DFT results

| compound | space group | experiment | theory | result |
|---|---|---|---|---|
| trigonal LiTe₂Tm | P3̄m1, no. 164 | - | r²SCAN+rVV10 | volumetric mass density 6.47 g cm⁻³; signed distance to the hull of all other phases (positive above) -45 meV atom⁻¹ |
| Ta6Nb | R-3 | - | r²SCAN+rVV10 | volumetric mass density 15.63 g cm⁻³; signed distance to the hull of all other phases (positive above) 5 meV atom⁻¹; atomisation energy per atom 8.12 eV/atom; D(E_F) 1.23 per eV per atom |
| cubic MnO₄V₂ | - | density = 4.76 g/cm³ (cubic spinel, pycnometry) | DFT (r2SCAN) | volumetric mass density 4.82 g cm⁻³; signed distance to the hull of all other phases (positive above) -38 meV atom⁻¹; atomisation energy per atom 5.89 eV/atom |
| hexagonal PdPrZn | P6̄2m, no. 189 | - | DFT (r2SCAN) | volumetric mass density 8.16 g cm⁻³; signed distance to the hull of all other phases (positive above) 10 meV atom⁻¹; D(E_F) 0.63 per eV per atom |